Relaxed structures from a DFT study of As on Al's site at the intrinsic stacking fault on (111) in AlN (F-43m)

They can include metastable forms, forms that only their symmetry keeps from distorting, and reference structures, such as a clean host or a free molecule. Many lattices were held, and may come from another functional. Learned potentials proposed many of the starting structures, and made any amorphous part.

A periodic cell with the fault and a point defect at one site (131 Al, 1 As and 132 N atoms), relaxed in r2SCAN:
264
Lattice="9.2651 -5.3492 0 0 10.6984 0 0 0 27.6933" pbc="T T T"
Al 4.633 -2.675 0.019
Al 7.721 -2.675 0.019
Al 0 0 0.019
Al 3.088 0 0.02
Al 6.177 0 0.019
Al 1.545 2.674 0.02
Al 4.632 2.674 0.02
Al 7.721 2.674 0.019
Al 0 5.349 0.019
Al 3.088 5.349 0.019
Al 6.177 5.349 0.019
Al 1.544 8.024 0.019
N 4.632 -2.674 1.913
N 7.72 -2.675 1.913
N -0.001 0 1.913
N 3.088 0.001 1.915
N 6.176 0 1.913
N 1.545 2.674 1.915
N 4.631 2.674 1.915
N 7.72 2.674 1.913
N 0 5.349 1.913
N 3.088 5.349 1.913
N 6.176 5.349 1.913
N 1.543 8.024 1.913
Al 6.176 -3.566 2.542
Al 1.544 -0.891 2.542
Al 4.632 -0.891 2.542
Al 7.721 -0.892 2.542
Al 0 1.783 2.542
Al 3.088 1.783 2.547
Al 6.176 1.783 2.542
Al 1.544 4.457 2.542
Al 4.632 4.457 2.542
Al 7.72 4.457 2.542
Al -0.001 7.132 2.542
Al 3.088 7.133 2.542
N 6.176 -3.566 4.436
N 1.543 -0.892 4.435
N 4.631 -0.891 4.435
N 7.72 -0.892 4.435
N -0.001 1.783 4.435
N 3.087 1.783 4.445
N 6.175 1.783 4.435
N 9.264 1.783 4.436
N 1.543 4.457 4.435
N 4.632 4.457 4.436
N 7.72 4.457 4.435
N 3.087 7.133 4.435
Al 7.721 -4.458 5.063
Al 3.087 -1.782 5.065
Al 6.176 -1.782 5.063
Al 1.54 0.89 5.068
Al 4.635 0.89 5.068
Al 7.719 0.891 5.063
Al 0 3.565 5.065
Al 3.087 3.57 5.068
Al 6.175 3.566 5.065
Al 1.544 6.24 5.063
Al 4.631 6.24 5.063
Al -0.001 8.916 5.063
N 3.087 -1.78 6.957
N 6.176 -1.783 6.957
N 1.528 0.883 6.963
N 4.646 0.883 6.963
N 7.72 0.891 6.957
N 0.002 3.564 6.957
N 3.087 3.583 6.963
N 6.173 3.564 6.957
N 9.264 3.566 6.957
N 1.543 6.241 6.957
N 4.632 6.241 6.957
N 7.72 6.24 6.957
Al 4.632 -2.675 7.58
Al 7.719 -2.675 7.58
Al 3.087 0.013 7.597
Al 6.182 -0.004 7.586
Al 9.264 0.001 7.58
Al 1.555 2.668 7.598
Al 4.62 2.668 7.597
Al 7.721 2.674 7.58
Al 6.176 5.35 7.581
Al 9.258 5.345 7.586
Al 3.088 5.356 7.586
Al 1.543 8.023 7.58
N 7.688 -2.667 9.473
N 3.088 -0.208 9.525
N 0.004 0.002 9.489
N 6.172 0.002 9.489
N 9.242 0.024 9.474
N 7.752 2.682 9.474
N 1.362 2.779 9.525
N 4.812 2.778 9.526
N 3.088 5.344 9.489
N 6.199 5.373 9.474
N 1.534 7.992 9.474
N 4.641 7.992 9.473
As 3.088 1.782 9.693
Al 6.176 -3.567 10.106
Al 9.195 -3.567 10.131
Al 4.668 -0.952 10.131
Al 7.723 -0.893 10.104
Al 6.246 1.781 10.131
Al 1.51 4.518 10.131
Al 4.666 4.518 10.131
Al 7.718 4.456 10.104
Al 0 7.132 10.106
Al 3.088 7.135 10.104
Al 1.508 9.747 10.131
N 3.089 1.783 11.807
N 6.177 -3.567 12.005
N 9.247 -3.57 12.011
N 4.645 -0.906 12.011
N 7.725 -0.894 11.999
N 6.195 1.779 12.011
N 1.539 4.475 12.011
N 4.639 4.475 12.011
N 7.718 4.455 11.999
N 0 7.132 12.005
N 3.088 7.136 11.999
N 1.532 9.793 12.011
Al 3.089 -1.783 12.624
Al 6.188 -1.787 12.636
Al 1.542 0.89 12.565
Al 4.635 0.89 12.565
Al 7.73 0.883 12.637
Al 0 3.566 12.624
Al 3.089 3.569 12.565
Al 6.177 3.566 12.624
Al 9.254 3.562 12.636
Al 7.712 6.233 12.637
Al 1.546 6.252 12.636
Al 4.63 6.252 12.637
N 3.089 -1.783 14.506
N 6.181 -1.784 14.515
N 1.558 0.899 14.463
N 4.62 0.899 14.463
N 7.723 0.888 14.516
N 0.001 3.566 14.506
N 3.089 3.551 14.463
N 6.177 3.566 14.506
N 9.262 3.566 14.515
N 1.547 6.243 14.515
N 4.632 6.243 14.516
N 7.72 6.237 14.516
Al 6.177 -3.567 15.132
Al 1.547 -0.885 15.11
Al 4.632 -0.885 15.11
Al 7.725 -0.894 15.131
Al 0.007 1.781 15.11
Al 3.089 1.783 15.112
Al 6.171 1.781 15.11
Al 1.55 4.452 15.11
Al 4.628 4.452 15.11
Al 7.718 4.455 15.131
Al 0.001 7.132 15.132
Al 3.089 7.136 15.131
N 6.178 -3.567 17.013
N 1.545 -0.887 16.998
N 4.634 -0.887 16.998
N 7.724 -0.893 17.011
N 0.005 1.78 16.998
N 3.089 1.783 16.996
N 6.173 1.78 16.998
N 1.55 4.455 16.998
N 4.629 4.455 16.998
N 7.72 4.456 17.012
N 0.001 7.132 17.013
N 3.089 7.134 17.011
Al 7.724 -4.458 17.624
Al 3.089 -1.779 17.62
Al 6.176 -1.782 17.624
Al 1.546 0.892 17.623
Al 4.632 0.892 17.623
Al 7.72 0.891 17.624
Al 0.005 3.564 17.62
Al 3.089 3.564 17.623
Al 6.174 3.564 17.62
Al 1.546 6.238 17.624
Al 4.632 6.238 17.624
Al 0.002 8.917 17.624
N 7.724 -4.457 19.518
N 3.09 -1.782 19.515
N 6.176 -1.783 19.517
N 1.546 0.892 19.516
N 4.633 0.892 19.516
N 7.721 0.892 19.517
N 0.002 3.565 19.515
N 3.09 3.565 19.516
N 6.177 3.565 19.515
N 1.545 6.239 19.517
N 4.634 6.239 19.518
N 0.003 8.916 19.517
Al 4.633 -2.676 20.144
Al 7.722 -2.674 20.144
Al 0.002 0 20.146
Al 3.09 0 20.145
Al 6.177 0 20.146
Al 1.545 2.674 20.145
Al 4.634 2.674 20.145
Al 7.722 2.675 20.145
Al 0 5.348 20.144
Al 3.09 5.348 20.146
Al 6.179 5.348 20.145
Al 1.546 8.023 20.145
N 4.633 -2.675 22.039
N 7.722 -2.675 22.039
N 0.001 0 22.039
N 3.089 0 22.039
N 6.177 0 22.039
N 1.545 2.674 22.039
N 4.633 2.674 22.039
N 7.722 2.675 22.039
N 0.001 5.349 22.039
N 3.089 5.348 22.039
N 6.178 5.349 22.039
N 1.545 8.023 22.039
Al 6.178 -3.566 22.667
Al 1.545 -0.892 22.668
Al 4.633 -0.892 22.668
Al 7.722 -0.892 22.668
Al 0.001 1.783 22.668
Al 3.089 1.783 22.668
Al 6.178 1.783 22.668
Al 1.545 4.457 22.668
Al 4.634 4.457 22.668
Al 7.722 4.457 22.668
Al 0.001 7.132 22.668
Al 3.089 7.132 22.668
N 6.177 -3.566 24.562
N 1.545 -0.892 24.562
N 4.633 -0.892 24.562
N 7.722 -0.892 24.562
N 0.001 1.783 24.562
N 3.089 1.783 24.562
N 6.177 1.783 24.562
N 1.545 4.458 24.562
N 4.633 4.458 24.562
N 7.721 4.457 24.562
N 0 7.132 24.562
N 3.089 7.132 24.562
Al 7.721 -4.458 25.191
Al 3.089 -1.783 25.191
Al 6.177 -1.783 25.191
Al 1.545 0.891 25.191
Al 4.633 0.891 25.191
Al 7.721 0.891 25.191
Al 0.001 3.566 25.191
Al 3.089 3.566 25.191
Al 6.177 3.566 25.191
Al 1.545 6.241 25.191
Al 4.633 6.241 25.191
Al 0 8.915 25.191
N 7.721 -4.458 27.084
N 3.088 -1.783 27.085
N 6.177 -1.783 27.084
N 1.544 0.891 27.084
N 4.633 0.891 27.084
N 7.721 0.891 27.084
N 0 3.566 27.085
N 3.088 3.566 27.084
N 6.176 3.566 27.085
N 1.544 6.241 27.084
N 4.632 6.241 27.084
N 0 8.915 27.084

A periodic cell with the fault and a point defect at one site (131 Al, 1 As and 132 N atoms), relaxed in r2SCAN:
264
Lattice="9.2651 -5.3492 0 0 10.6984 0 0 0 27.6933" pbc="T T T"
Al 7.728 -2.679 0.015
Al 0.009 -0.004 0.01
Al 3.097 -0.007 0.01
Al 6.186 -0.007 0.014
Al 1.552 2.669 0.011
Al 4.641 2.668 0.01
Al 7.729 2.67 0.012
Al 0.006 5.344 0.015
Al 3.095 5.342 0.01
Al 6.185 5.344 0.011
Al 1.551 8.017 0.011
Al 4.64 8.017 0.012
N 7.732 -2.681 1.909
N 0.016 -0.005 1.901
N 3.103 -0.01 1.903
N 6.192 -0.01 1.908
N 1.557 2.666 1.904
N 4.647 2.665 1.903
N 7.734 2.668 1.905
N 0.01 5.342 1.909
N 3.099 5.336 1.901
N 6.19 5.342 1.904
N 1.556 8.014 1.904
N 4.644 8.013 1.905
Al 4.648 -0.902 2.528
Al 7.735 -0.901 2.542
Al 0.012 1.777 2.53
Al 3.103 1.774 2.524
Al 6.192 1.774 2.528
Al 1.554 4.449 2.53
Al 4.646 4.449 2.525
Al 7.738 4.453 2.524
Al 0.012 7.125 2.534
Al 3.1 7.118 2.524
Al 6.188 7.124 2.534
Al 1.558 9.798 2.525
N 1.564 -0.904 4.417
N 4.653 -0.906 4.421
N 7.743 -0.906 4.441
N 0.015 1.776 4.423
N 3.106 1.772 4.417
N 6.198 1.77 4.421
N 1.557 4.446 4.423
N 4.652 4.444 4.417
N 7.749 4.454 4.413
N 0.016 7.123 4.428
N 3.104 7.107 4.413
N 6.192 7.12 4.428
Al 1.557 0.882 5.036
Al 4.652 0.879 5.039
Al 3.102 3.558 5.036
Al 6.209 3.561 5.028
Al 3.108 8.888 5.027
Al 7.739 -4.466 5.052
Al 6.195 -1.797 5.059
Al 7.741 0.88 5.059
Al 0.025 3.55 5.067
Al 1.559 6.227 5.052
Al 4.649 6.225 5.052
Al 0.021 8.907 5.052
N 7.742 -4.465 6.946
N 1.556 0.876 6.925
N 4.644 0.883 6.937
N 3.106 3.561 6.925
N 6.227 3.566 6.907
N 1.559 6.223 6.946
N 4.652 6.222 6.947
N 0.025 8.905 6.947
N 3.112 8.868 6.907
N 6.202 -1.798 6.955
N 7.745 0.874 6.955
N 0.048 3.536 6.978
Al 3.087 -0.048 7.497
Al 4.671 2.696 7.497
Al 7.751 -2.689 7.585
Al 6.192 -0.01 7.572
Al 1.608 2.636 7.579
Al 7.745 2.663 7.573
Al 0.026 5.327 7.585
Al 3.105 5.339 7.573
Al 6.2 5.339 7.572
Al 1.563 8.006 7.572
Al 4.653 8.005 7.573
Al 0.016 10.686 7.572
N 3.007 -0.176 9.339
N 4.741 2.83 9.34
N 4.649 -2.681 9.471
N 7.774 -2.679 9.482
N 6.178 -0.003 9.464
N 1.698 2.584 9.535
N 7.732 2.661 9.471
N 0.028 5.303 9.482
N 9.257 5.338 9.469
N 3.092 5.359 9.469
N 6.206 5.379 9.47
N 1.531 7.98 9.47
Al 6.203 -3.551 10.103
Al 4.624 -0.89 10.096
Al 7.728 -0.897 10.107
Al 0.037 1.747 10.131
Al 9.263 1.75 10.103
Al 6.169 1.787 10.096
Al 1.592 4.441 10.131
Al 4.652 4.526 10.09
Al 7.716 4.451 10.102
Al 3.09 7.137 10.102
Al 1.493 9.753 10.09
As 3.359 1.625 10.202
N 9.232 -3.56 12.012
N 6.156 -3.55 11.996
N 4.597 -0.88 11.995
N 7.698 -0.88 12
N 6.147 1.805 11.995
N 9.238 1.79 11.996
N 1.52 4.48 12.011
N 4.605 4.473 11.991
N 7.697 4.467 11.998
N 3.066 7.146 11.998
N 1.515 9.82 11.991
N 2.978 1.845 12.27
Al 6.148 -1.766 12.627
Al 9.244 -1.773 12.636
Al 4.594 0.912 12.63
Al 7.69 0.905 12.627
Al 6.149 3.581 12.63
Al 9.237 3.571 12.628
Al 1.517 6.262 12.631
Al 4.612 6.26 12.628
Al 7.688 6.25 12.631
Al 3.06 8.929 12.63
Al 1.471 0.889 12.695
Al 3.052 3.628 12.695
N 6.153 -1.771 14.51
N 9.244 -1.773 14.52
N 4.618 0.898 14.523
N 7.697 0.903 14.51
N 6.152 3.58 14.514
N 9.239 3.572 14.511
N 1.519 6.257 14.514
N 4.612 6.257 14.511
N 7.693 6.251 14.514
N 3.062 8.927 14.514
N 1.492 0.881 14.567
N 3.069 3.614 14.567
Al 6.153 -3.552 15.132
Al 4.61 -0.879 15.133
Al 7.697 -0.88 15.131
Al 3.06 1.798 15.111
Al 6.153 1.794 15.133
Al 9.239 1.793 15.132
Al 7.699 4.468 15.132
Al 3.067 7.144 15.132
Al 9.23 -3.555 15.152
Al 1.515 4.48 15.151
Al 4.62 4.481 15.152
Al 1.516 9.803 15.152
N 6.159 -3.556 17.016
N 9.241 -3.554 17.029
N 4.614 -0.885 17.017
N 7.701 -0.882 17.015
N 3.07 1.792 17.009
N 6.161 1.794 17.017
N 9.246 1.791 17.016
N 1.52 4.471 17.029
N 4.623 4.471 17.03
N 7.706 4.467 17.017
N 3.072 7.139 17.017
N 1.526 9.806 17.029
Al 6.159 -1.774 17.633
Al 9.244 -1.772 17.64
Al 1.528 0.9 17.627
Al 4.613 0.901 17.627
Al 7.703 0.9 17.633
Al 3.072 3.574 17.628
Al 6.163 3.574 17.637
Al 9.247 3.572 17.638
Al 7.701 6.249 17.637
Al 1.526 6.252 17.637
Al 4.617 6.251 17.638
Al 3.074 8.921 17.637
N 6.166 -1.779 19.526
N 9.252 -1.777 19.531
N 1.533 0.897 19.524
N 4.622 0.896 19.523
N 7.71 0.896 19.527
N 3.077 3.571 19.524
N 6.167 3.57 19.529
N 9.253 3.57 19.53
N 1.533 6.248 19.529
N 4.622 6.247 19.53
N 7.708 6.245 19.529
N 3.079 8.919 19.529
Al 3.078 0.005 20.15
Al 4.622 2.679 20.15
Al 9.256 -5.344 20.152
Al 4.623 -2.67 20.155
Al 7.71 -2.67 20.154
Al 6.166 0.005 20.15
Al 9.255 0.005 20.154
Al 1.534 2.679 20.15
Al 7.711 2.678 20.155
Al 3.078 5.353 20.152
Al 6.166 5.353 20.155
Al 1.534 8.029 20.155
N 9.261 -5.348 22.045
N 7.716 -2.673 22.047
N 3.084 0.001 22.044
N 6.172 0.001 22.045
N 9.26 0.002 22.047
N 1.54 2.676 22.045
N 4.628 2.676 22.044
N 7.716 2.676 22.048
N 3.084 5.35 22.046
N 6.172 5.35 22.048
N 1.54 8.025 22.047
N 4.629 8.025 22.047
Al 9.262 -3.565 22.671
Al 1.541 -0.89 22.67
Al 4.629 -0.89 22.671
Al 7.717 -0.89 22.671
Al 3.085 1.784 22.669
Al 6.172 1.784 22.671
Al 9.261 1.784 22.673
Al 1.54 4.458 22.671
Al 4.628 4.458 22.671
Al 7.718 4.459 22.671
Al 3.085 7.133 22.671
Al 6.173 7.133 22.673
N 1.546 -0.893 24.564
N 4.634 -0.894 24.564
N 7.722 -0.893 24.565
N 0.002 1.782 24.564
N 3.091 1.781 24.563
N 6.178 1.781 24.564
N 1.546 4.455 24.564
N 4.634 4.455 24.564
N 7.723 4.456 24.564
N 0.001 7.13 24.565
N 3.09 7.13 24.564
N 6.178 7.13 24.565
Al 7.724 -4.459 25.189
Al 6.179 -1.785 25.19
Al 1.547 0.889 25.188
Al 4.635 0.889 25.188
Al 7.723 0.889 25.189
Al 0.002 3.564 25.19
Al 3.091 3.563 25.188
Al 6.179 3.564 25.188
Al 1.546 6.238 25.189
Al 4.635 6.238 25.189
Al 0.002 8.913 25.188
Al 3.091 8.913 25.188
N 7.728 -4.462 27.082
N 6.183 -1.789 27.082
N 1.553 0.887 27.08
N 4.641 0.885 27.081
N 7.728 0.887 27.082
N 0.006 3.561 27.083
N 3.096 3.559 27.08
N 6.184 3.562 27.081
N 1.55 6.234 27.082
N 4.639 6.235 27.081
N 0.007 8.911 27.081
N 3.095 8.909 27.081

A periodic cell with the fault and a point defect at one site (131 Al, 1 As and 132 N atoms), relaxed in r2SCAN:
264
Lattice="9.2651 -5.3492 0 0 10.6984 0 0 0 27.6933" pbc="T T T"
Al 7.718 -2.675 0.004
Al 0 0 0.002
Al 3.087 -0.002 0
Al 6.174 0 0.002
Al 9.262 -0.001 0.004
Al 1.542 2.674 0
Al 4.632 2.674 0
Al 7.721 2.674 0.004
Al 3.087 5.347 0.002
Al 6.177 5.349 0.004
Al 1.543 8.021 0.004
Al 4.631 8.021 0.004
N 7.717 -2.674 1.9
N 0.001 0 1.897
N 3.087 -0.003 1.895
N 6.173 0 1.896
N 9.261 0 1.899
N 1.541 2.674 1.895
N 4.633 2.674 1.895
N 7.722 2.675 1.899
N 3.087 5.345 1.896
N 6.178 5.349 1.899
N 1.543 8.019 1.9
N 4.63 8.019 1.899
Al 9.261 -3.566 2.514
Al 4.631 -0.895 2.514
Al 7.715 -0.89 2.519
Al 3.087 1.782 2.508
Al 6.178 1.783 2.514
Al 9.264 1.782 2.523
Al 1.54 4.458 2.514
Al 4.633 4.458 2.514
Al 7.723 4.459 2.518
Al 3.087 7.126 2.519
Al 6.175 7.131 2.523
Al 1.543 9.803 2.514
N 9.26 -3.564 4.409
N 4.63 -0.897 4.409
N 7.711 -0.888 4.414
N 3.087 1.782 4.403
N 6.179 1.785 4.409
N 9.263 1.782 4.421
N 1.538 4.458 4.409
N 4.635 4.458 4.409
N 7.727 4.461 4.414
N 3.087 7.122 4.414
N 6.175 7.131 4.421
N 1.544 9.801 4.409
Al 7.72 -4.457 5.043
Al 6.173 -1.785 5.043
Al 9.255 -1.779 5.026
Al 1.538 0.888 5.014
Al 4.635 0.888 5.014
Al 7.718 0.893 5.043
Al 3.087 3.57 5.014
Al 6.184 3.57 5.025
Al 1.541 6.238 5.043
Al 4.632 6.238 5.043
Al 0.001 8.914 5.043
Al 3.087 8.904 5.026
N 7.721 -4.457 6.941
N 6.173 -1.784 6.941
N 9.253 -1.778 6.92
N 1.538 0.888 6.908
N 4.636 0.889 6.908
N 7.718 0.893 6.941
N 3.087 3.571 6.908
N 6.186 3.572 6.919
N 1.542 6.238 6.941
N 4.632 6.238 6.941
N 0.001 8.915 6.941
N 3.087 8.903 6.92
Al 3.087 -0.007 7.487
Al 1.537 2.677 7.487
Al 4.637 2.678 7.486
Al 7.719 -2.674 7.565
Al 6.175 -0.001 7.562
Al 9.262 0 7.565
Al 7.72 2.676 7.565
Al 3.087 5.348 7.562
Al 6.177 5.349 7.565
Al 9.264 5.349 7.562
Al 1.543 8.022 7.565
Al 4.63 8.022 7.565
N 3.087 -0.02 9.371
N 1.526 2.683 9.372
N 4.648 2.684 9.371
N 4.627 -2.671 9.463
N 7.725 -2.675 9.462
N 0 0 9.459
N 6.173 -0.001 9.46
N 7.714 2.674 9.462
N 0.001 5.343 9.463
N 3.086 5.346 9.459
N 6.173 5.343 9.462
N 1.546 8.028 9.462
Al 9.25 -3.581 10.107
Al 4.649 -0.897 10.107
Al 7.722 -0.894 10.106
As 3.087 1.783 10.113
Al 6.189 1.768 10.107
Al 9.264 1.782 10.099
Al 1.547 4.475 10.107
Al 4.626 4.476 10.107
Al 7.717 4.455 10.106
Al 3.087 7.134 10.105
Al 6.175 7.132 10.099
Al 1.524 9.801 10.107
N 1.546 -0.878 11.989
N 4.627 -0.878 11.989
N 7.723 -0.895 11.993
N 0.013 1.778 11.989
N 6.161 1.778 11.989
N 9.264 1.782 11.984
N 1.553 4.446 11.989
N 4.62 4.447 11.989
N 7.716 4.454 11.993
N 3.087 7.136 11.993
N 6.175 7.131 11.984
Al 3.087 -1.773 12.64
Al 6.174 -1.784 12.632
Al 7.72 0.891 12.632
Al 0.008 3.56 12.64
Al 6.165 3.56 12.64
Al 1.542 6.239 12.632
Al 4.632 6.24 12.632
Al 7.719 6.241 12.633
Al -0.001 8.914 12.632
Al 1.517 0.876 12.75
Al 4.656 0.876 12.75
Al 3.087 3.594 12.75
N 3.087 1.782 12.761
N 3.088 -1.782 14.52
N 6.184 -1.797 14.509
N 7.736 0.89 14.509
N 0.001 3.564 14.519
N 6.174 3.564 14.519
N 9.256 3.552 14.509
N 7.704 6.239 14.509
N 1.536 6.253 14.509
N 4.639 6.253 14.509
N 1.44 0.831 14.619
N 4.735 0.831 14.619
N 3.088 3.684 14.619
Al 3.087 1.782 14.921
Al 7.718 -0.891 15.136
Al 7.722 4.458 15.136
Al -0.001 7.131 15.138
Al 3.087 7.128 15.136
Al 6.176 7.131 15.138
Al 9.234 -3.567 15.176
Al 4.647 -0.919 15.176
Al 6.206 1.782 15.176
Al 1.528 4.483 15.176
Al 4.647 4.483 15.176
Al 1.528 9.78 15.176
N 3.088 1.782 16.943
N 6.176 -3.567 17.022
N 9.245 -3.555 17.046
N 4.631 -0.915 17.047
N 7.713 -0.888 17.02
N 6.195 1.794 17.047
N 1.524 4.467 17.047
N 4.652 4.467 17.047
N 7.728 4.461 17.02
N 0 7.131 17.021
N 3.088 7.123 17.02
N 1.545 9.783 17.046
Al 6.177 -1.787 17.648
Al 1.56 0.9 17.593
Al 4.616 0.9 17.593
Al 7.724 0.892 17.648
Al 3.088 3.547 17.593
Al 9.264 3.562 17.647
Al 1.541 6.242 17.648
Al 4.635 6.242 17.648
Al 7.717 6.241 17.647
Al 9.255 -1.778 17.653
Al 6.186 3.571 17.653
Al 3.088 8.903 17.653
N 6.179 -1.786 19.538
N 9.26 -1.781 19.542
N 1.547 0.892 19.508
N 4.63 0.892 19.509
N 7.724 0.89 19.538
N 3.088 3.562 19.509
N 6.181 3.568 19.542
N 9.263 3.563 19.538
N 1.543 6.243 19.538
N 4.633 6.243 19.538
N 7.718 6.239 19.538
N 3.088 8.909 19.542
Al 0.006 0.003 20.144
Al 3.088 0.003 20.138
Al 6.17 0.003 20.145
Al 1.547 2.672 20.138
Al 4.629 2.672 20.138
Al 3.088 5.341 20.145
Al 4.633 -2.675 20.16
Al 7.72 -2.676 20.16
Al 7.721 2.673 20.161
Al 0 5.349 20.16
Al 6.176 5.349 20.161
Al 1.543 8.023 20.16
N 0.002 0.001 22.043
N 3.088 0 22.039
N 6.173 0.001 22.043
N 1.544 2.673 22.039
N 4.631 2.673 22.039
N 3.088 5.345 22.043
N 7.719 -2.676 22.053
N 9.264 0 22.053
N 7.722 2.674 22.053
N 6.177 5.349 22.053
N 1.543 8.022 22.053
N 4.632 8.022 22.053
Al 1.546 -0.891 22.665
Al 4.63 -0.891 22.665
Al 7.717 -0.891 22.668
Al 0.002 1.783 22.665
Al 3.088 1.782 22.66
Al 6.174 1.783 22.665
Al 1.544 4.454 22.665
Al 4.632 4.454 22.665
Al 7.724 4.458 22.668
Al 0 7.131 22.673
Al 3.088 7.128 22.668
Al 6.176 7.131 22.673
N 1.544 -0.892 24.561
N 4.631 -0.892 24.561
N 7.718 -0.891 24.564
N 0 1.783 24.561
N 3.087 1.782 24.557
N 6.175 1.783 24.561
N 1.543 4.455 24.561
N 4.632 4.456 24.561
N 7.722 4.458 24.564
N -0.001 7.131 24.567
N 3.087 7.129 24.563
N 6.176 7.131 24.567
Al 7.721 -4.458 25.183
Al 6.174 -1.783 25.183
Al 9.263 -1.783 25.181
Al 1.544 0.891 25.179
Al 4.631 0.891 25.179
Al 7.719 0.891 25.183
Al 3.088 3.564 25.179
Al 6.177 3.566 25.181
Al 1.543 6.238 25.183
Al 4.632 6.238 25.183
Al 0.001 8.915 25.183
Al 3.088 8.913 25.181
N 7.721 -4.458 27.078
N 6.174 -1.784 27.078
N 9.262 -1.783 27.077
N 1.544 0.891 27.075
N 4.631 0.891 27.075
N 7.719 0.891 27.078
N 3.087 3.564 27.075
N 6.177 3.566 27.077
N 1.543 6.238 27.078
N 4.632 6.238 27.078
N 0.001 8.915 27.078
N 3.087 8.913 27.077
